First-principles data

compound & space group & system & functional & remark & result \\
\hline
Sc2IrNi3 & R-3m & - & HISS & - & theoretical energy gap 0.00 eV \\
Ge1 Se3 Sn2 & P3m1 & - & MACE-MPA-0 (machine-learned potential) & doubtful & formation energy from the elements -0.36 eV atom⁻¹ \\
ordered CaGaAlSe3.5S0.5 & Pm & - & DFT (r2SCAN) & doubtful & harmonic mean of the directional hole effective masses 1.137 m0 \\
Ba1 Bi1 O6 P1 & P312 & at the lattice parameters of BaVBiO6 & hybrid DFT (HSE06) & - & theoretical energy gap 2.23 eV \\
Au5Ag intermetallic & P4/mmm & - & WC & doubtful & near-Fermi-level density of states (DOS, window half-width ≈ 0.2 eV) 0.256 states/eV per atom \\
ordered Mg0.2Zn0.8Se0.4Te0.6 & R3m & +2% strain along the [1-100] axis, no transverse cell relaxation & hybrid DFT (HSE06) & - & average nearest-neighbor distance 2.582 Å; d_min(Mg–first shell) 2.724 Å; longest Mg–neighbour distance in the first coordination sphere 2.807 Å \\
SnGe4Se4Te & R3m & -1.5% biaxial strain in the (0001) plane & DFT (r2SCAN) & - & perpendicular strain ε_⊥ along the (0001) normal 3.200 % \\
Mg2Nb2Ti intermetallic & I4/mmm & - & DFT (r2SCAN) & - & calculated density 4.954 g cm⁻³; average nearest-neighbor distance 2.820 Å; lattice parameter a 2.820 Å; lattice constant c 23.80 Å; average nearest-neighbor distance at the 12-coordinate Nb site 2.989 Å \\